Formula & Space group & Functional & Optical absorption per unit volume of a small spherical particle in water between 400 and 700 nm [μm²/μm³] & Optical absorption per unit volume of a small spherical particle in water between 700 and 1350 nm [μm²/μm³] \\
\hline
Sr2Ir4Sn3Bi & P-4m2 & r²SCAN & 23 & 4.9 \\
CoNi9Zn2 & P4/mmm & r²SCAN & 16 & 3.1 \\
CrRh2 & P63/mmc & r²SCAN & 8.3 & 2.4 \\
Y2Ni4Ge3Sb & P-4m2 & r²SCAN & 19 & 7.4 \\